Simulation summary

We ran PET-OMat-S (machine-learned potential) on hexagonal Ru7Ir3 in P-6m2 and found that its formation energy is 0.0 eV/atom.

We ran rVV10 on C9H14F6N2O4 in P21 and found that its formation energy is -0.8 eV/atom.

We ran PBEsol on orthorhombic Hf2ZrGeSe8 in Cmmm and found that its formation energy is -0.9 eV/atom.

When cubic Ba2MgRhO6 in Fm-3m is calculated with SevenNet-l3i5 (machine-learned potential) (remark: not the ground state), the formation energy is -1.9 eV/atom.

When monoclinic In2Si2S5O in Cm is calculated with r2SCAN+D3(BJ)-ATM, the formation energy is -0.9 eV/atom.

When orthorhombic Ta4WMo3 in Fmmm is calculated with r2SCAN, the formation energy is -0.2 eV/atom.

When tetragonal Ti8Ir3Ag in P4/mmm is calculated with PBEsol, the formation energy is -0.6 eV/atom.

When trigonal Zn3SiGe2C3S3 in P31c is calculated with r2SCAN, the formation energy is -0.1 eV/atom.

We ran optB88-vdW on tetragonal Mn2CuCoSe4 in P-42m (remark: doubtful: it includes the strain energy of another functional's geometry) and found that its formation energy is -0.3 eV/atom.

When hexagonal W2InC in P63/mmc is calculated with PBEsol, the formation energy is 0.2 eV/atom.

We ran r2SCAN on Ga3PAs2 in C2/c (remark: doubtful: it includes the strain energy of another functional's geometry) and found that its formation energy is 0.0 eV/atom.

When tetragonal FeCu3 in I4/mmm is calculated with LDA (remark: doubtful: it includes the strain energy of another functional's geometry), the formation energy is 0.2 eV/atom.

When orthorhombic RbInTe in Cmcm is calculated with PBEsol, the formation energy is -0.6 eV/atom.

When MoPt5Cu4 in P4/mmm is calculated with r2SCAN, the formation energy is -0.2 eV/atom.

When rhombohedral WPd2Au in R-3m is calculated with RPA@r2SCAN, the formation energy is 0.0 eV/atom.

We ran SevenNet-l3i5 (machine-learned potential) on rhombohedral CdZn3SnO6 in R3m and found that its formation energy is -1.3 eV/atom.

When rhombohedral Ga7P4Sb3 in R3m is calculated with PBEsol, the formation energy is -0.2 eV/atom.

When tetragonal Ni2AuSn in P4/mmm is calculated with PBEsol, the formation energy is -0.2 eV/atom.

We ran OFR2 on monoclinic CaFeNiSi2 in C2 (remark: doubtful: it includes the strain energy of another functional's geometry) and found that its formation energy is -0.6 eV/atom.

When Ag7In in Fmmm is calculated with r2SCAN, the formation energy is 0.0 eV/atom.

We ran MACE-MPA-0 (machine-learned potential) on monoclinic Cr3Pt7 in C2/m and found that its formation energy is -0.2 eV/atom.

We ran PBEsol on Nb2Co2GaAs in I-42d and found that its formation energy is -0.5 eV/atom.

We ran r2SCAN on rhombohedral SnZnGe2O6 in R3 (R3 atomic arrangement with 29% mixed pairs) and found that its formation energy is -1.5 eV/atom.

When InYSe2 in Cccm is calculated with r2SCAN, the formation energy is -1.2 eV/atom.